DFT results

According to DFT-HSE06, CdMg5S6 (#156) has a theoretical bandgap of 3.41 eV.
At the PET-OMat-S (machine-learned potential) level, Ti4Ru3 (#148) shows a VRH shear modulus G of 81.70 GPa, a Young's modulus (Voigt–Reuss–Hill average) of 213.9 GPa, an elastic stiffness coefficient c11 of 291.1 GPa, an elastic stiffness coefficient c12 of 128.5 GPa, an elastic stiffness coefficient c13 of 141.0 GPa and an elastic stiffness coefficient c33 of 276.8 GPa.
At the DFT-HSE06 level, LaZrN2 (R-3m) (+2.25% biaxial strain in the (0001) plane) shows a density of states within about 0.2 eV of the Fermi energy of 0.220 states/eV per atom and an average band velocity magnitude at E_F of 8.897 10⁵ m/s.
At the TM level, Heusler TiPd2Al (#225) shows a theoretical bandgap of 0.00 eV.